First-principles data

Ag9Cu (space group Pmmm), neutral Ag vacancy (site 5 of 5), 40-atom host supercell, Cu-rich regime by DFT (r2SCAN) => formation energy 0.87 eV
Lu2O2Se (space group P6_3/mmc), neutral Se vacancy, 30 atoms per supercell, pure elements as reference by DFT (r2SCAN) => formation energy 4.75 eV
La4PtSeS2 (space group P2/m), neutral S vacancy (site 1 of 2), 32 atoms per supercell, pure elements as reference by hybrid DFT (HSE06) (remark: doubtful: it includes the strain energy of another functional's geometry) => formation energy 5.12 eV
ScPtZn (space group Cmcm), neutral Pt interstitial, 36 atoms per supercell, pure elements as reference by PET-OMAD-S (machine-learned potential) => formation energy 0.70 eV
In7As5Sb2 (space group Cm), neutral interstitial F, 42 atoms per supercell, pure elements as reference by vdW-DF2 (remark: doubtful: it includes the strain energy of another functional's geometry) => formation energy -2.64 eV
SrMg2In9 (space group P4/mmm), neutral In-on-Mg antisite, 24-atom cell, from the pure elements by DFT (LDA) (remark: doubtful: it includes the strain energy of another functional's geometry) => formation energy 0.21 eV
InAl5N3P3 (space group P3m1), neutral N interstitial, 48 atoms per supercell, pure elements as reference by DFT (LDA) (remark: doubtful: it includes the strain energy of another functional's geometry) => formation energy -1.80 eV
NbRhSi (space group Pnma), neutral Rh vacancy, 24 atoms per supercell, pure elements as reference by r2SCAN+SOC (remark: doubtful: it includes the strain energy of another functional's geometry) => formation energy 3.09 eV
calcite-type FeBO3, neutral Fe vacancy, 40 atoms per supercell, pure elements as reference by DFT-PBEsol => formation energy 4.15 eV
Ti5TaAl2C4 (space group P-3m1), neutral C vacancy (next to 6 Ti), 48 atoms per supercell, pure elements as reference by hybrid DFT (HSE06) (remark: doubtful: it includes the strain energy of another functional's geometry) => formation energy 2.73 eV
Ca2PtPdSn4 (space group Amm2), neutral Pt vacancy, 32 atoms per supercell, pure elements as reference by MS-PBEl (remark: doubtful: it includes the strain energy of another functional's geometry) => formation energy 2.15 eV
Cs2AuBr7 (space group I4/mmm), neutral Br vacancy (next to 1 Br), 30 atoms per supercell, pure elements as reference by PET-OMat-S (machine-learned potential) => formation energy 1.28 eV
H3CuZnO3Cl (space group P2_1/m), neutral O vacancy (site 1 of 2), 36 atoms per supercell, pure elements as reference by SevenNet-l3i5 (machine-learned potential) => formation energy 2.89 eV
LaPd3S4 (space group Pm-3n), neutral B interstitial, 32-atom cell, from the pure elements by SG4 => formation energy 1.94 eV
Cs5F4Cl (space group C2/m), neutral H interstitial, 30-atom cell, from the pure elements by TM (remark: doubtful: it includes the strain energy of another functional's geometry) => formation energy 3.36 eV
RhPt2Zn (space group Cmmm), neutral Zn vacancy, 32 atoms per supercell, pure elements as reference by r2SCAN+SOC (remark: doubtful: it includes the strain energy of another functional's geometry) => formation energy 1.76 eV
Sc4SbTe3 (space group Cmmm), neutral Sb vacancy, 32-atom cell, from the pure elements by PET-OMat-S (machine-learned potential) => formation energy 2.47 eV
WMo3Ge5Si3 (space group P4mm), neutral Ge-on-Si antisite (next to 1 Ge, 1 Mo, 4 Si and 4 W), 48-atom cell, from the pure elements by DFT-PBEsol => formation energy 0.66 eV
SrCeN2 (space group R-3m), neutral interstitial H, 28 atoms per supercell, pure elements as reference by PET-OMat-S (machine-learned potential) => formation energy 0.03 eV
ordered Mg0.2Cd0.8S0.6Se0.4 (space group P1), neutral Cd vacancy (site 3 of 4), 30 atoms per supercell, pure elements as reference by hybrid DFT (HSE06) (remark: doubtful: it includes the strain energy of another functional's geometry) => formation energy 4.55 eV
TaPt3Se8 (space group P-3m1), neutral Pt vacancy (site 1 of 2), 36 atoms per supercell, pure elements as reference by optB88-vdW (remark: doubtful: it includes the strain energy of another functional's geometry) => formation energy 2.91 eV
LuIr3B2 (space group P6/mmm), neutral B vacancy, 36-atom cell, from the pure elements by PET-OMAD-S (machine-learned potential) => formation energy 0.45 eV
Mg6RhPt (space group C2/m), neutral Pt on the Mg site (4-fold site), 32 atoms per supercell, pure elements as reference by WC (remark: doubtful: it includes the strain energy of another functional's geometry) => formation energy -0.47 eV
BaZnO2 (space group Cmcm), neutral interstitial Li, 32 atoms per supercell, pure elements as reference by r2SCAN+D3(BJ)-ATM => formation energy 1.72 eV